Computed values

Within AMSET without the carriers' screening of phonons (r²SCAN's bands fitted to HSE06's, with spin-orbit coupling), wurtzite-stannite Cu₂HgSiS₄ is found to have a μ_p from AMSET at 300 K and 10¹⁹ holes/cm³ of 12 cm²/Vs.